First-principles data

orthorhombic BaSrZnP2 (space group Cmc21) by r2SCAN+rVV10 → density 4.18 g/cm³, energy above competing phases 34 meV/atom, cohesive energy 3.68 eV/atom
cubic Co8N (space group Fm-3m) by r²SCAN → bulk modulus 221 GPa
Bi14MoO24 (space group P1) by r2SCAN, of the electrons alone, at long wavelengths → refractive index 2.277, birefringence 0.022
tetragonal Nb8Zn (space group I4/mmm) by r²SCAN → net moment 0.00 μB per atom
Sr15PbGe16O48 (space group Fm-3m) by r2SCANh → calculated band gap 1.96 eV
monoclinic Rb2SiS3 (space group C2/m) by HISS → calculated band gap by HISS 4.38 eV, calculated excess of the least direct gap over the band gap by HISS 0.08 eV
La2ZnTiO6 (space group P21/c) by r²SCAN → energy of formation -3.24 eV per atom
Fe5Pt (space group Cmmm) by r²SCAN → energy of the cheapest swap of two unlike atoms 0.16 eV
Cd5Te4Se (space group P3m1) by r2SCAN+rVV10 → volume 33.3 Å³ per atom
hexagonal Hf5Ir3 (space group P63/mcm) by RPBE → adsorption energy of H by RPBE -0.767 eV
rhombohedral Zr2NiAl3 (space group R-3m) by r²SCAN → shear modulus 95 GPa, Young's modulus 230 GPa
monoclinic Pb2SnO6 (space group C2/c) by r²SCAN → volume 13.1 Å³ per atom
MgHg2Se2S (space group Cmc21), (100) surface by r2SCAN+rVV10 → surface energy 0.29 J/m²
olivine-type NaGdGeO4 by r2SCAN+rVV10 → energy of formation -2.67 eV per atom
hexagonal MgTa2N3(0001) slab (space group P63/mcm) by RPA, on RPBE's structures → adsorption energy of CO in the RPA -1.57 eV
cubic YPd3S4 (space group Pm-3n) by r2SCAN+rVV10 → energy of formation -1.05 eV per atom
CdIn4Sb4Se (space group R3m) by the study of doping limits (r2SCAN, against HSE06's band edges) → n-type doping limit below the conduction-band bottom -0.49 eV, p-type doping limit above the valence-band top -0.23 eV
orthorhombic K2AgTaS4 (space group Fddd) by r2SCAN+rVV10 → density 3.81 g/cm³, energy above competing phases -4 meV/atom, cohesive energy 4.37 eV/atom
tetragonal CuHg2AlS4 (space group I-42m) by r2SCAN+rVV10 → energy of formation -0.58 eV per atom
orthorhombic Sc2CoSn6(110) slab (space group Cmmm), no spin by r²SCAN → work function 4.22 eV
orthorhombic Nd3IO7 (space group C2221) by r²SCAN → energy of formation -2.59 eV per atom
rhombohedral Pd3HgPbSe2 (space group R-3m) by r²SCAN → density 9.92 g/cm³, energy above competing phases 1 meV/atom, cohesive energy 3.34 eV/atom, states at Fermi level 0.38 per eV per atom
Mn3CoRu2As3 (space group Amm2) by r²SCAN → largest atomic moment 3.82 μB, magnetisation 1.05 T, size of the spin polarisation at Fermi level 41 %, lead of parallel spins over the best other order 30 meV per magnetic atom
Ba3CaRu2O9 (space group P63/mmc), interstitial B by r²SCAN → binding energy of one added B atom 1.66 eV, volume that one added B atom takes up 14.9 Å³, change of the cell's net moment with one B atom added 1 μB